First-principles data

Q: What does LDA give for In3Ag5Sb4 [No. 25]?
A: The theoretical energy gap is 0.0 eV.

Q: What does PBEsol give for ordered Sc0.25In0.75N [No. 156]?
A: The theoretical energy gap is 0.6 eV.

Task: estimate the PBE+D3(BJ) result for MoSeTe [No. 164] (-2.4% biaxial strain in the (0001) plane).
Answer: theoretical energy gap 0.4 eV

Task: estimate the LDA result for CdBeNCl [No. 156] (at 10 GPa).
Answer: theoretical energy gap 0.6 eV

Q: What does r2SCANh give for silicon (Si) [No. 12] (+0.8% biaxial strain in the (001) plane) (remark: doubtful: the step to a band edge, which was taken from another method's bands, may not hold here)?
A: The theoretical energy gap is 0.8 eV.
As measured, unstrained Si (phase not stated) has a band gap of 1.17 eV (minimum gap).

Task: estimate the rSCAN result for epsilon-TiH2 [I4/mmm] (+1.6% biaxial strain in the (001) plane).
Answer: theoretical energy gap 0.0 eV
Experimentally, unstrained TiH2 (phase not stated) has a band gap of 0 eV (a metal, no gap).

Task: estimate the PBE0@PBE result for 4H-SiC [P63mc] (+2% biaxial strain in the (11-20) plane, other dimensions held).
Answer: theoretical energy gap 3.6 eV
Experimentally, unstrained SiC (4H, P63mc) has a band gap of 3.2 eV (indirect).

Task: estimate the PBE result for Ir2RhTa [No. 123].
Answer: theoretical energy gap 0.0 eV

Q: What does PBEsol give for SnCdSSe [No. 25]?
A: The theoretical energy gap is 0.0 eV.

Q: What does rev-vdW-DF2 give for Hf2ZrNbO8 [P-4m2] (-0.5% biaxial strain in the (110) plane)?
A: The theoretical energy gap is 0.0 eV.

Task: estimate the HSE06 result for PbHgSe2 [P3m1].
Answer: theoretical energy gap 0.9 eV

Task: estimate the HSEsol result for VTaO5 [No. 6] (at 20 GPa).
Answer: theoretical energy gap 2.4 eV

Q: What does LDA give for PbHfSr2O6 [No. 25]?
A: The theoretical energy gap is 0.9 eV.

Q: What does PBE+D3 give for ordered Bi2Se1.5Te1.5 [No. 6]?
A: The theoretical energy gap is 0.6 eV.

Task: estimate the GW (G0W0@PBE) result for ordered Cs3OBr0.5I0.5 [No. 123].
Answer: theoretical energy gap 1.1 eV

Task: estimate the LDA result for VWN2 [R-3m] (remark: doubtful).
Answer: theoretical energy gap 0.0 eV